Computed values

At the HISS level, KMnCl3 in Pm-3m (-3% biaxial strain in the (111) plane, other dimensions held) (remark: doubtful) shows a hole eff. mass (directional harmonic avg.) of 0.987 m_0.

According to DFT (r2SCAN), ordered Zn$_{0.5}$Cd$_{0.5}$GePAs in No. 5 (shear strain of +3% between the [010] and [100] directions) has a hole eff. mass (directional harmonic avg.) of 0.152 m_0, a total energy per atom referenced to zero strain of 3.464 meV per atom and a tangential stress of 1.639 GPa.

At the HSE06+D3(BJ) level, XeC$_{2}$O$_{4}$F$_{2}$ in No. 12 (-4.5% (100) biaxial strain) (remark: doubtful) shows a hole eff. mass (directional harmonic avg.) of 4.635 m_0.

At the DFT (LDA) level, C$_{14}$H$_{12}$O$_{8}$S$_{4}$ in No. 2 shows a hole eff. mass (directional harmonic avg.) of 2.208 m_0.